First-principles data

formula, space group, functional, remark, mixing enthalpy with respect to Fm-3m KF and Fm-3m RbF [meV atom⁻¹]
KRb5F6 (potassium rubidium fluoride), "C2/m, #12", DFT (PBE), doubtful: it includes the strain energy of another functional's geometry, 4.077